Computed values

When CdGaSbTe [No. 160] (+2.25% biaxial (0001) strain at constant perpendicular cell length) is calculated with SevenNet-0 (machine-learned potential), the energy relative to the unstrained cell is 7.097 meV/atom and the mean in-plane stress, positive in tension is 1.469 GPa. We ran Hartree-Fock on chalcopyrite zinc germanium diarsenide [No. 122] (+3.6% biaxial (001) strain at constant perpendicular cell length) and found that its energy relative to the unstrained cell is 30.61 meV/atom and its mean in-plane stress, positive in tension is 5.302 GPa. We ran r2SCAN on strontium tin oxide [No. 63] (uniaxially strained by +1.6% along [100]) and found that its energy relative to the unstrained cell is 3.198 meV/atom and its uniaxial stress, positive in tension is 4.795 GPa. When ZrRu2Si [No. 225] (uniaxially strained by -2% along [001]) is calculated with vdW-DF-cx, the energy relative to the unstrained cell is 6.633 meV/atom and the uniaxial stress, positive in tension is -7.314 GPa.